With r2SCAN+rVV10, we obtain for BL NbNi<sub>2</sub>Te<sub>2</sub> an out-of-plane interlayer force constant per unit area of 53.8 GPa/nm, a shear stiffness of 17.5 GPa/nm and a van der Waals gap (nucleus to nucleus) of 3.21 Å. Calculations on bilayer SnS with r2SCAN+rVV10 (remark: this method failed a lab check: normal stiffness) yield an out-of-plane interlayer force constant per unit area of 86.8 GPa/nm.